DFT results

1. CsBeP (space group P-6m2): HLE17 calculated smallest valence-to-conduction band gap at the same k-point 1.951 eV